{"formula": "SnGaON", "sg": "Pca21", "xc": "r²SCAN+rVV10", "rms vibrational amplitude of gallium along a single axis at T = 0 K [Å]": 0.037, "rms vibrational amplitude of tin along a single axis at T = 0 K [Å]": 0.037, "rms vibrational amplitude of oxygen along a single axis at T = 0 K [Å]": 0.058, "rms vibrational amplitude of nitrogen along a single axis at T = 0 K [Å]": 0.050}